the aqueous reaction of water with the MoO₃ model cluster MoO₂(OH)-OMoO₂OH that breaks the Mo–O bond (no further explicit waters, etchant at 1 mol/L, hydrolysis) was studied in ωB97M-V/SMD//B3LYP-D4 (remark: this method missed its lab check; the metal has fewer neighbors than in many solids, so may react far more easily than its film; the metal may hold too few waters; ωB97M-V's barriers on metals are below measured ones; forms with a further bridge, which can be much lower, were left out), where its ΔG‡ component at 25 °C from the electronic energy in vacuum equals -19.6 kJ/mol, its implicit solvation term in ΔG‡ (25 °C) equals 19.3 kJ/mol, its ZPE contribution to ΔG‡ at 25 °C equals 6.0 kJ/mol, its thermal enthalpy contribution to the Gibbs free energy of activation at 25 °C equals -2.4 kJ/mol and its −TΔS‡ at 25 °C equals 29.2 kJ/mol.